Computed values

formula & system & functional & remark & log10 of the defect's diffusivity in cm²/s (at 100 °C, Fermi level at the conduction band minimum, with trapping at charge 0) & log10 of the defect's diffusivity in cm²/s (at 200 °C, Fermi level at the conduction band minimum, with trapping at charge 0) & log10 of the defect's diffusivity in cm²/s (at 300 °C, Fermi level at the conduction band minimum, with trapping at charge 0) & log10 of the defect's diffusivity in cm²/s (at 400 °C, Fermi level at the conduction band minimum, with trapping at charge 0) \\
\hline
oxygen vacancy, low-density amorphous InGaZnO$_4$, 5.24 g/cc & 168-atom sample no. 3 & HSE06 + transition-state theory with r2SCAN prefactors & a learned potential made the glass; not checked against measurements; corrected for the glass's own relaxation & -22.4 & -17.6 & -14.6 & -12.5 \\